DFT results

Calculations on a lutetium monosilicide contact on β-Ga2O3(001) with r²SCAN with HSE06 band edges (remark: this method failed its lab check) yield an n-type Schottky barrier of -0.14 eV and a p-type Schottky barrier of 4.33 eV.
Calculations on a ZrVSi contact on diamond(001) with r²SCAN with HSE06 band edges (remark: this method failed its lab check) yield an n-type Schottky barrier of 4.00 eV and a p-type Schottky barrier of 1.30 eV.
With r²SCAN+rVV10 with HSE06 band edges, we obtain for nickel monoaluminide (110) on a rock salt-type lithium chloride (110) substrate an n-type Schottky barrier of 3.90 eV.
Calculations on a beryllium contact on Ga2AsSb(110) with r²SCAN with HSE06 band edges (remark: this method failed a lab check: a barrier's change between two contacts on one III–V crystal; this method failed a lab check: a barrier's change between two nitrides or other such compounds on Si or Ge) yield an n-type Schottky barrier of -0.21 eV and a p-type Schottky barrier of 0.63 eV.
Calculations on tetragonal titanium aluminide (110) on tetragonal HgCdTe2(001) [zincblende (100)] with r²SCAN+rVV10 with HSE06 band edges (remark: this method failed a lab check: a barrier's change between two metals on one substrate) yield an n-type Schottky barrier of -0.27 eV and a p-type Schottky barrier of 0.70 eV.
With r²SCAN with HSE06 band edges, we obtain for a Zr2Pd contact on SiGe(001) (remark: this method failed its lab check) an n-type Schottky barrier of 0.35 eV and a p-type Schottky barrier of 0.68 eV.
Calculations on a hafnium contact on gallium nitride (10-10) with r²SCAN with HSE06 band edges (remark: this method failed its lab check) yield an n-type Schottky barrier of 0.10 eV and a p-type Schottky barrier of 3.05 eV.
With r²SCAN+rVV10 with HSE06 band edges, we obtain for cubic iron(110) on cubic iridium triphosphide (110) (remark: this method failed a lab check: a barrier's change between two metals on one substrate) an n-type Schottky barrier of 0.98 eV and a p-type Schottky barrier of -0.29 eV.